Computed values

* amorphous GaZnO_x (Ga/Zn = 1/5), Zn atom (bonded to 4 O at 1.94 to 2.00 Å) (the highest in coupling of 3 such), defect-free, quenched sample 7: r2SCAN with semicore states (remark: such values missed their lab check; a learned potential made the glass) ⁶⁷Zn NQCC (C_Q) 10.1 MHz